First-principles data

MgLa2CrO6 in #148, (0001) in-plane biaxial strain of -1.6% by PBEsol => magnetic moment per atom 0.20 μ_B/atom
LiGaTe2 in #140 by vdW-DF-cx => volume per atom 26.1 Å3/atom
Ba2Se3 in P-1 by PET-OMAD-S (machine-learned potential) => K_0 36 GPa
Mg4HgS5 in R-3m by MS-PBEl => median optical transition energy 6.261 eV
Mn3Rh in #115, shear strain of +1.8% between the [001] and [110] directions by PBEsol => mean distance to the closest neighbouring atom 2.515 angstrom, d_min(Mn–first shell) 2.513 angstrom, maximum distance from Mn to its first-shell neighbors 2.613 angstrom
AgAlSiTe2Se2 in #1 by PBEsol => m_h* (harmonic average over directions) 0.371 m_e, ΔE relative to the C2 ordered structure (100% unlike pairs) 13.29 meV per atom
Al5PSb4 in #160, (0001) plane strained biaxially by +1.5%, remaining dimensions unchanged by OFR2 => m_h* (harmonic average over directions) 0.209 m_e
CuInC4N4 in #215 by HSE06+BSE => electron–hole binding energy of the lowest direct excitonic state 1.774 eV, spectral position of the lowest-energy bright exciton 3.023 eV, n_BSE(589 nm) 1.834